## unmodified (-111) face of monoclinic-phase ZrO2, etch step *Zr + *OH + HBr(g) → *Zr-Br + H2O(g) (HBr turning OH into H2O; once the site has reacted with 1 HBr), A = 1.33 nm² per surface cell
r2SCAN+rVV10 results
r(Zr-Br) at the TS, bond formed: 3.12 Å
r(O-H) at the TS, bond formed: 1.78 Å
r(Br-H) at the TS, bond broken: 1.47 Å
O-Zr distance at the transition state, a bond that the reaction breaks, shorter of two: 2.23 Å
O-Zr distance at the transition state, a bond that the reaction breaks, longer of two: 2.28 Å
lower bound on the imaginary frequency of the first-order saddle point: 64 1/cm

## amorphous indium gallium zinc oxide with an atomic ratio of In:Ga:Zn = 2:1:2, In atom (bonded to 5 O; 3.57 Å from the defect) at an O vacancy holding one H (charge +1; as H on metal; the missing O was bonded to 3 In and 1 Ga; nearest metals Ga at 1.9 Å, In at 2.2 Å, In at 2.4 Å, In at 2.5 Å and Ga at 3.4 Å)
HSE06 on r2SCAN geometries results
remark: such values missed their lab check, which had only other elements; a learned potential made the glass
QCC C_Q for In-115: -194 MHz

## amorphous In2O3, O atom (of a hydroxyl; neighbours In at 2.18 Å (which has 6 O), In at 2.18 Å (5 O), In at 2.57 Å (6 O); H at 0.970 Å; 0.97 Å from the defect) at interstitial H (charge +1; as a hydroxyl; nearest metals In at 2.6 Å, In at 2.6 Å, In at 2.8 Å, In at 2.8 Å and In at 3.5 Å)
r2SCAN with a full core hole results
remark: such values missed their lab check; a learned potential made the glass
defect-induced shift of the same atom's O K-edge onset: 2.36 eV
defect-induced shift of the same atom's O K-edge absorption centroid: 0.69 eV

## borophosphosilicate glass with three B and two P to 14 Si (modelled as Si28B6P4O75), reaction P-O + H2 → P-H + H-O of one molecule with one P-O bond, at one 1.57 Å bond picked as typical, with the attacked P bonded to 4 O, and the leaving O to 1 P and 1 Si at an angle of 128° to the bond
r2SCAN on r2SCAN+rVV10 geometries results
remark: the same calculation in r2SCAN+rVV10 missed its lab check on reaction energies; the glass is a bond-switching model
Δ_rE relative to the infinitely separated molecule and glass, negative if exoergic: 0.60 eV